DFT results

At the r2SCAN+U level, Fe4Mo5Na9O28P in R3m, rhombohedral shows a formation enthalpy of -2.0 eV/atom.
According to r2SCAN+U, F4FeLi2 in I4_1/amd, tetragonal has a formation enthalpy of -2.8 eV/atom.
At the r2SCAN+rVV10 level, RuWO4N in P-421m shows a formation enthalpy of -1.6 eV/atom.
At the r2SCAN+rVV10 level, Nb2O5Sn in Pmmm, orthorhombic shows a formation enthalpy of -2.3 eV/atom.
At the r²SCAN level, BaMnO2 in Pna2_1, orthorhombic shows a formation enthalpy of -2.3 eV/atom.
According to r2SCAN+rVV10, Au2O4Sn in Amm2, orthorhombic has a formation enthalpy of -0.9 eV/atom.
At the r²SCAN level, Ta2NiH3 in Fd-3m shows a formation enthalpy of -0.1 eV/atom.
According to r2SCAN+rVV10, Ag2CuO4Sb in P4_122, tetragonal has a formation enthalpy of -0.8 eV/atom.
At the r²SCAN level, AgScSn in P4/nmm, tetragonal (NSP calculation) shows a formation enthalpy of -0.5 eV/atom.
According to r2SCAN+rVV10, Tl2BeSnTe4 in I-42m has a formation enthalpy of -0.3 eV/atom.
According to r²SCAN, HfTi2Cr3Ge3 in Pnma has a formation enthalpy of -0.5 eV/atom.
According to r²SCAN, Zn3Mo2N4 in R3m has a formation enthalpy of -0.3 eV/atom.
According to r²SCAN, GaSiW in P4/nmm, tetragonal has a formation enthalpy of 0.0 eV/atom.
According to r²SCAN, BaAl2Ge in Cmcm has a formation enthalpy of -0.3 eV/atom.
According to r²SCAN, Ba2FMn2O11SbSr2Ta in I4_1, tetragonal has a formation enthalpy of -2.8 eV/atom.
According to r²SCAN, LaSi3Sn3 in P-3, trigonal has a formation enthalpy of -0.2 eV/atom.